Calculated properties

When intermetallic Ti4AuIn3 (P4/mmm) (in the Zr4AuIn3 lattice) is calculated with r2SCAN, the D(E) averaged from about 0.2 eV below to about 0.2 eV above EF is 0.948 states/eV per atom.
When BiCuOTe (P4/nmm) (uniaxial strain ε = +0.75% along [100]) is calculated with rev-vdW-DF2, the D(E) averaged from about 0.2 eV below to about 0.2 eV above EF is 0.111 states/eV per atom.
When La3Zn2Ga (P4/mmm) (+1.5% biaxial strain in the (100) plane) is calculated with rMS-RPBEl, the D(E) averaged from about 0.2 eV below to about 0.2 eV above EF is 1.067 states/eV per atom.
When intermetallic ScIn3 (I4/mmm) (in the YIn3 lattice) is calculated with HSEsol, the D(E) averaged from about 0.2 eV below to about 0.2 eV above EF is 0.490 states/eV per atom and the average Fermi velocity is 8.146 10⁵ m/s.
When LaGaSi2 (P-3m1) is calculated with SCAN, the D(E) averaged from about 0.2 eV below to about 0.2 eV above EF is 0.393 states/eV per atom.
When ZrTiPt (Imma) is calculated with revTPSS, the D(E) averaged from about 0.2 eV below to about 0.2 eV above EF is 0.964 states/eV per atom.
We ran HSE06 on intermetallic ScAu2AgGa2 (P-3m1) (in the YAu2AgGa2 lattice) and found that its D(E) averaged from about 0.2 eV below to about 0.2 eV above EF is 0.398 states/eV per atom.
We ran r2SCAN on Ru3Zr2GeSi3 (Amm2) (in the Zr2Ru3PdSi3 lattice) and found that its D(E) averaged from about 0.2 eV below to about 0.2 eV above EF is 0.443 states/eV per atom.
We ran PBEsol on strontium lanthanum indium nitride (SrLa2InN) (P4/mmm) and found that its D(E) averaged from about 0.2 eV below to about 0.2 eV above EF is 0.619 states/eV per atom, its polycrystalline shear modulus in the Voigt-Reuss-Hill approximation is 39.89 GPa, its polycrystalline Young's modulus (Hill) is 98.40 GPa, its stiffness matrix element C11 is 124.7 GPa, its stiffness matrix element C12 is 42.40 GPa and its stiffness matrix element C13 is 29.80 GPa.
We ran PBEsol on TiV2Ir (F-43m) and found that its D(E) averaged from about 0.2 eV below to about 0.2 eV above EF is 0.714 states/eV per atom, its average Fermi velocity is 3.808 10⁵ m/s, its polycrystalline shear modulus in the Voigt-Reuss-Hill approximation is 88.43 GPa, its polycrystalline Young's modulus (Hill) is 235.3 GPa, its stiffness matrix element C11 is 384.5 GPa and its stiffness matrix element C12 is 155.1 GPa.
We ran r2SCAN on AuGeAs2 (C2/m) (pressure: 10 GPa) and found that its D(E) averaged from about 0.2 eV below to about 0.2 eV above EF is 0.311 states/eV per atom and its average Fermi velocity is 9.956 10⁵ m/s.
When ZnNb4C2P (P-6m2) is calculated with r2SCAN, the D(E) averaged from about 0.2 eV below to about 0.2 eV above EF is 0.297 states/eV per atom.